amorphous In-Ga-Zn oxide (In:Ga:Zn = 5:1:3), O atom (bonded to 2 In and 2 Zn; 2.92 Å from the defect) at interstitial H (charge -1; as H on metal; nearest metals In at 1.8 Å, In at 2.3 Å, In at 2.4 Å, Zn at 2.7 Å and In at 3.4 Å) by r2SCAN (remark: such values missed their lab check; a learned potential made the glass; usually not the lowest form at this charge; includes a lasting rearrangement of the glass) -> nuclear quadrupole coupling constant C_Q of ¹⁷O 1.55 MHz, η (EFG) 0.79
a-InGaZnO4, O atom (bonded to 2 In and 1 Zn; 2.59 Å from the defect) at interstitial H (charge -1; as H on metal; nearest metals Zn at 1.6 Å, In at 2.0 Å, Zn at 2.5 Å, Zn at 2.5 Å and Ga at 3.0 Å) by LAK on r2SCAN geometries (remark: such values missed their lab check; a learned potential made the glass; usually not the lowest form at this charge) -> nuclear quadrupole coupling constant C_Q of ¹⁷O 4.17 MHz